DFT results

| Crystal | Symmetry | System | Functional | Result |
|---|---|---|---|---|
| Ti5MoRu4 | P4/mmm | +1.5% shear strain between [001] and [110] | MACE-MPA-0 (machine-learned potential) | energy relative to the unstrained structure 0.703 meV per atom; shearing stress (τ) 1.015 GPa |
| triclinic Se2S | P1, triclinic | ε_biax = -2.4% in the (001) plane | r²SCAN+D3(BJ) | energy relative to the unstrained structure 2.600 meV per atom; average in-plane stress (tensile positive) -0.549 GPa |
| Hg5S3Se2 | Cm | +2.4% uniaxial strain along [010], other dimensions held | PBEsol | energy relative to the unstrained structure 3.819 meV per atom; σ (uniaxial, tension positive) 1.934 GPa |
| zinc-blende InSb | F-43m, cubic | ε_biax = +0.8% in the (110) plane | PBEsol | energy relative to the unstrained structure 0.723 meV per atom; average in-plane stress (tensile positive) 0.644 GPa |
| orthorhombic TaCoNi2 | Amm2, orthorhombic | ε_biax = +3% in the (001) plane | EAM (force field) | energy relative to the unstrained structure 21.11 meV per atom; average in-plane stress (tensile positive) 8.945 GPa |
| trigonal Cs2LiRhF6 | P-3m1, trigonal | under uniaxial strain of -1% in the [11-20] direction | r2SCAN | energy relative to the unstrained structure 0.369 meV per atom; σ (uniaxial, tension positive) -0.426 GPa |
| tetragonal Ti2FeIr2CuGa2 | P-4m2, tetragonal | -1.5% biaxial strain parallel to (001), zero out-of-plane strain | MACE-MPA-0 (machine-learned potential) | energy relative to the unstrained structure 8.787 meV per atom; average in-plane stress (tensile positive) -7.184 GPa |
| tetragonal TaV5Rh2 | P-4m2, tetragonal | ε_biax = -1% in the (001) plane | PET-OMAD-S (machine-learned potential) | energy relative to the unstrained structure 3.739 meV per atom; average in-plane stress (tensile positive) -4.479 GPa |